Simulation summary

- AgIn5S8 (P-42m, tetragonal): PBEsol (remark: without LO-TO splitting) highest zone-center phonon 346 cm⁻¹
- Pb3S4SeSn2 (R3m, rhombohedral), biaxially strained by -1.6% in the (0001) plane: PBEsol (remark: without LO-TO splitting) highest zone-center phonon 235 cm⁻¹
- Hf3P4Ti (P3m1, trigonal), under 7.5 GPa: PBEsol (remark: without LO-TO splitting) highest zone-center phonon 432 cm⁻¹
- HgSeSn4Te4 (R3m, rhombohedral): r2SCAN (remark: without LO-TO splitting) highest zone-center phonon 136 cm⁻¹